First-principles data

Calculations on WHfS4 in C2/m with rVV10 yield a DOS near EF (about ±0.4 eV) of 0.523 states/eV per atom, a VRH shear modulus G of 29.17 GPa, an isotropic Young's modulus in the Voigt–Reuss–Hill (VRH) scheme of 71.97 GPa, a highest phonon frequency at q = 0 for the cell used in the calculation of 350.3 cm^-1 and a VRH Poisson's ratio of 0.234.